{"formula": "AgZn8Se9", "sg": "Cm, No. 8", "case": "pair in the middle configuration", "xc": "HSE06", "remark": "doubtful: it includes the strain energy of another functional's geometry", "defect pairing energy (negative when pairing is favourable) [eV]": -0.105}
{"formula": "CdZn8Se9", "sg": "P1, No. 1", "case": "long dopant–dopant distance", "xc": "SCAN+rVV10", "remark": "doubtful: it includes the strain energy of another functional's geometry", "defect pairing energy (negative when pairing is favourable) [eV]": -0.008}
{"formula": "Ga6AuCu5Mn6", "sg": "P-62m, No. 189", "case": "pair in the middle configuration", "xc": "HSEsol", "remark": "doubtful: it includes the strain energy of another functional's geometry", "defect pairing energy (negative when pairing is favourable) [eV]": 0.004}
{"formula": "Ir13AuRh2", "sg": "C2", "case": "far pair", "xc": "HSE06", "remark": "doubtful: it includes the strain energy of another functional's geometry", "defect pairing energy (negative when pairing is favourable) [eV]": 0.120}
{"formula": "SnPb6PTe6", "sg": "P1, No. 1", "case": "near configuration", "xc": "HSE06", "remark": "doubtful: it includes the strain energy of another functional's geometry", "defect pairing energy (negative when pairing is favourable) [eV]": -0.403}
{"formula": "Sc14Hf14Ir19Pd2", "sg": "P1", "case": "close pair", "xc": "r2SCAN", "remark": "doubtful: the cells may differ in a second way, such as a distortion that only some of them made, so their differences needn't come from the stated change", "defect pairing energy (negative when pairing is favourable) [eV]": -0.101}
{"formula": "Ge2MgSb7Te14", "sg": "Cm, No. 8", "case": "long dopant–dopant distance", "xc": "PET-MAD-S 1.6 (machine-learned potential)", "remark": "doubtful: it includes the strain energy of another functional's geometry", "defect pairing energy (negative when pairing is favourable) [eV]": 0.057}
{"formula": "ZnHg2Cd3SbSe5", "sg": "P1, No. 1", "case": "near configuration", "xc": "r2SCAN+D3(BJ)", "remark": "doubtful: it includes the strain energy of another functional's geometry", "defect pairing energy (negative when pairing is favourable) [eV]": -0.769}
{"formula": "W5MoTa12", "sg": "P-1, No. 2", "case": "near configuration", "xc": "PET-OMat-S (machine-learned potential)", "defect pairing energy (negative when pairing is favourable) [eV]": 0.009}
{"formula": "Ta3Li3O8N", "sg": "P1, No. 1", "case": "pair in the middle configuration", "xc": "PET-OMat-S (machine-learned potential)", "defect pairing energy (negative when pairing is favourable) [eV]": -0.419}
{"formula": "Au3Cu12Zn10Ag2", "sg": "Fmm2", "case": "middle pair", "xc": "r2SCAN", "remark": "doubtful", "defect pairing energy (negative when pairing is favourable) [eV]": -0.112}
{"formula": "Be8PO7", "sg": "Cm", "case": "far pair", "xc": "r2SCAN", "remark": "doubtful: the cell, or its vacuum, may be too small for this result", "defect pairing energy (negative when pairing is favourable) [eV]": -1.550}